{"formula": "SnTiGe2Te2", "sg": "P4mm", "xc": "r2SCAN", "lowest optical phonon at the zone centre (negative if imaginary) [cm⁻¹]": 24.56}
{"formula": "Ti2Mn3Fe", "sg": "R-3m", "xc": "SevenNet-0 (machine-learned potential)", "elastic constant C44 [GPa]": 38.06, "Poisson's ratio (Hill average)": 0.390, "longitudinal speed of sound in a polycrystal [km/s]": 5.632, "transverse speed of sound in a polycrystal [km/s]": 2.394, "elastic Debye temperature [K]": 346.6}